Calculated properties

Crystal	Symmetry	Case	Theory	Remark	Result
Si(111)-H surface with 3.5 nm⁻² of additional adsorbed H on top of one H per top Si atom	-	removal of one surface atom as SiH2(g), surface area of 1.15 nm² per cell	HSE06//r2SCAN+rVV10	not checked against measurements; a rebuilt layer, which a real surface needn't reach; an upper bound	energy of removal at the most favourable site found, using surface ligands where any are needed 4.25 eV
amorphous InGaZnO4 (cooled at 270 K/ps)	-	Ga atom (bonded to 4 O; 2.83 Å from the defect) at interstitial H (charge -1; as a hydroxyl; nearest metals Ga at 2.3 Å, Ga at 2.8 Å, In at 3.3 Å, In at 3.3 Å and In at 3.6 Å)	LAK on r2SCAN geometries	such values missed their lab check; a learned potential made the glass; metals trap two of the electrons, and in HSE06 such forms are almost never as stable as charge +1	⁷¹Ga QCC (C_Q) 31.4 MHz
C2H2* on Mo(111)	-	-	RPBE//rev-vdW-DF2	the same calculation in rev-vdW-DF2 missed its lab check on binding energies	Gibbs free energy change on adsorption (harmonic) at 200 °C and 10 Pa -1.40 eV; Gibbs free energy change on adsorption (harmonic) at 300 °C and 10 Pa -1.14 eV; Gibbs free energy change on adsorption (harmonic) at 400 °C and 10 Pa -0.88 eV
SiO2 (amorphous, surface OH: 4.1 nm⁻²)	-	band of the bend of CH bonded to two C and Hf (mixed with the C-C stretch of CH bonded to two C and Hf; the 3rd highest in wavenumber of 6 such; 2 modes per cell) at the reacting site after the step O-H* + O-Hf(C5H5)(NMe2)2* → (O)2Hf(C5H5)(NMe2)* + HNMe2 (earlier: HfCp(NMe2)3 binds at O-H and loses NMe2 as HNMe2), in-plane cell area of 1.5 nm²	GGA-PBEsol	not checked against measurements; one small patch, and a learned potential made the glass; the product may have lower forms	out-of-plane IR intensity per cell 3.2 km/mol
gaseous EtCOMe⁺	-	doublet, cation of: 2-butanone	ωB97X-D3(BJ)	-	least positive CH3 fragment charge (Hirshfeld) 0.15 e; maximum Hirshfeld partial charge among the CH3 groups 0.29 e; total Hirshfeld charge of the CH2 moiety 0.20 e; Hirshfeld charge of the C atom with no attached H 0.27 e; stockholder (Hirshfeld) charge on O 0.09 e; min. Hirshfeld spin pop., single CH3 unit 0.03
amorphous In-Zn oxide (In:Zn = 1:3)	-	O atom (neighbours Zn at 1.90 Å (which has 4 O), Zn at 1.95 Å (3 O), Zn at 2.03 Å (5 O), Zn at 2.06 Å (5 O); 3.19 Å from the defect) at an O vacancy holding one H (charge -1; as H on metal; the missing O was bonded to 1 In and 3 Zn; nearest metals Zn at 1.9 Å, Zn at 2.0 Å, Zn at 2.1 Å, In at 2.1 Å and Zn at 3.0 Å)	HSE06 ΔSCF on r2SCAN geometries	not checked against measurements; a learned potential made the glass; it may ionize in a larger cell; metals trap two of the electrons, and in HSE06 such forms are almost never as stable as charge +1; without the cell's charged background, about 0.2 eV higher per unit of positive charge	core-electron binding energy shift ΔCEBE of O 1s from the O mean in the defect-free film -0.98 eV
process e⁻ + SnH(CF3) → SnH⁻ + CF3 (DEA, gas phase)	-	-	B2GP-PLYP-D3(BJ)//ωB97X-D3(BJ)	not checked against measurements	thermodynamic threshold (T = 0 K) 1.23 eV
amorphous In-Ga-Zn oxide (In:Ga:Zn = 1:3:6)	-	O atom (neighbours Ga at 1.86 Å (which has 4 O), Zn at 1.92 Å (3 O), Zn at 2.13 Å (4 O), In at 2.29 Å (6 O); 2.5 Å from the defect) at an O vacancy (charge +2; the missing O was bonded to 1 Ga and 3 Zn; nearest metals Zn at 2.2 Å, Ga at 2.5 Å, Zn at 2.6 Å, Zn at 2.7 Å and Zn at 3.4 Å)	r2SCAN with half a core hole	such values missed their lab check; a learned potential made the glass	O K-edge XAS onset shift vs. the same atom in the defect-free structure 0.17 eV; O K-edge XANES centroid shift (same atom, with defect minus without) 0.09 eV
a-InZnO (In:Zn = 1:5)	-	Zn atom (bonded to 4 O; 2.45 Å from the defect) at interstitial H (charge -1; as a hydroxyl; nearest metals Zn at 2.4 Å, Zn at 2.5 Å, Zn at 2.5 Å, Zn at 2.6 Å and Zn at 2.7 Å)	r²SCAN	such values missed their lab check; a learned potential made the glass; metals trap two of the electrons, and in HSE06 such forms are almost never as stable as charge +1; includes a lasting rearrangement of the glass	nuclear quadrupole coupling constant C_Q of ⁶⁷Zn 36.5 MHz; EFG asymmetry parameter η 0.25
NH2 on a single free h-BN sheet	-	0.74 intact molecules per nm²	r2SCAN+rVV10	-	net QTAIM charge of the adsorbate -0.02 e; adsorbate-induced shift of the vacuum level -0.01 eV; absolute value of the Hirshfeld magnetic moment on the adsorbate 0.94 μB
van der Waals homobilayer of HfS2 (twist angle θ = 0°, AbC BcA stacking)	-	registry given bottom first, anions in caps	rev-vdW-DF2	not checked against measurements	valence band edge referenced to the upper vacuum level -6.485 eV; conduction band edge with respect to the vacuum level above the slab -5.450 eV
W	Im-3m	Co migration by the vacancy mechanism, on W's site, paired with a vacancy of W	r²SCAN	not checked against measurements	migration energy for three-dimensional diffusion 1.84 eV; E_saddle,max (solute hops) − E_min (solute–vacancy pair) 0.87 eV; binding energy of the solute–vacancy pair (positive values mean binding) 0.14 eV
adsorbed CH2 on Al/Co-terminated CoAl(110)	-	-	optB88-vdW//rev-vdW-DF2	the same calculation in rev-vdW-DF2 missed its lab check	ΔE_form (ref. CH4(g) and H2(g)) 0.90 eV
bare Cu(111) slab	-	reaction benzotriazole → C6H5N3* (with its ring open), A = 0.88 nm² per cell	optB88-vdW//r2SCAN+rVV10	not checked against measurements	ΔEr for forming the adsorbed products from the non-interacting reactants -0.42 eV
Pd	Fm-3m	interstitial chlorine diffusion, Cl2 pressure of 1 bar, dilute limit assumed, compound phases excluded	r2SCAN + harmonic transition-state theory	not checked against measurements; run without spin, though r2SCAN would give the crystal moments	base-10 logarithm of the permeability in atoms per meter per second at 100 °C -29.6; base-10 logarithm of the permeability in atoms per meter per second at 400 °C -8.5; base-10 logarithm of the permeability in atoms per meter per second at 800 °C 1.3
CH-covered Pt(111)	-	in-plane cell area 1.29 nm²	optB88-vdW//rev-vdW-DF2	the surface itself rearranges	average formation energy per adsorbate with respect to CH4 and H2 gases, 9.3 adsorbates/nm² 1.28 eV; average formation energy per adsorbate with respect to CH4 and H2 gases, 11.7 adsorbates/nm² 1.44 eV; average formation energy per adsorbate with respect to CH4 and H2 gases, 12.4 adsorbates/nm² 1.51 eV
β-Si3N4(0001) termination carrying 6.0 NH2 + 6.0 NH per nm²	-	surface N atom (bonded to 2 H and Si, and to Zr of the adsorbate; donating an H bond to N; level with the adsorbate-free surface's top heavy atom; one of 3 alike) beside the adsorbed product of the step N-H* + ZrCl4 → N-ZrCl3* + HCl, adsorbed at a surface density of 0.67 × 10¹⁴ per cm²	PBEsol ΔSCF on r2SCAN+rVV10 geometries	its lab check passed, but had no case like this; the product may have lower forms	N 1s core-electron binding energy (CEBE) from the adsorbate-free substrate's vacuum level on a scale anchored to one measured line 402.17 eV; EB(N 1s) − EB(substrate N 1s) 1.62 eV
m-Hf0.5Zr0.5O2 (space group P21/c) with substitutional Al at 6.25% and Y at 6.25% of cation sites plus charge-compensating vacancies at 3.12% of O sites	-	σ = 0, single SQS configuration, Hf14Zr14Al2Y2O62	r2SCAN+rVV10	-	mass density ρ 7.474 g/cm3; effective polar phonon frequency 342 cm-1
Ti at the Cu(111)/N-terminated wurtzite AlN(000-1) coincidence interface	-	substituting at the Cu site of greatest compression, areal density one solute per 0.72 nm², 13:9 cell matching, rotation angle 13.9°, AlN in-plane strains of -2.2% and -2.2%	r²SCAN	not checked against measurements; an idealized interface, with no sites tried inside the AlN	segregation energy ΔE_seg from a bulk Cu substitutional site (negative if bound) -0.21 eV
one Cl atom replacing one O atom in amorphous In-Ga-Zn oxide (In:Ga:Zn atomic ratio 2:2:1)	-	threefold O site in the pristine host with Ga at 1.86 Å and In at 2.09 and 2.23 Å, EF = EC, ½Cl2 and ½O2 as references	HSE06	a learned potential made the glass; not checked against measurements; one site in one model; the ion has left its site, so it's more like an interstitial near a neutral vacancy	E_f (q = -1) 2.09 eV
rutile TiO2 with 1 Al for Ti and 1 F for O in 8 formula units	-	lowest arrangement found, (110) film at -2% biaxial strain, space group Cm, the ideal rutile cell's axes a ≤ b	GGA-PBEsol	not checked against measurements; the cell is polar, so this may be a frozen ferroelectric's response; undoped rutile TiO2 comes out much too soft; includes local shifts around the defects	ionic polarization P_ion (nominal charges) 14.0 μC/cm²
(Ca, Ti)-codoped w-AlN with Ca on 12.5% and Ti on 12.5% of cation sites	-	σ = 0, single SQS configuration, Al36Ca6Ti6N48	r2SCAN+rVV10	-	c-axis longitudinal acoustic velocity with piezoelectric stiffening 9.41 km/s
the gas-phase dissociative ionization e⁻ + ZrCpH2 → ZrH2 + Cp⁺ + 2 e⁻	-	-	ωB97M-V//ωB97X-D3(BJ)	not checked against measurements	thermodynamic threshold (T = 0 K) 13.03 eV
cation-deficient wurtzite Al0.75Sc0.25N with 2.08% of cation sites vacant to compensate O on 6.25% of anion sites	-	(0001) film, εxx = εyy = +1%, single SQS cell (Al35Sc12N45O3), single ferroelectric domain	GGA-PBEsol	the same calculation in r2SCAN+rVV10 missed its lab check	out-of-plane d33,f of a substrate-clamped film 11.98 pm/V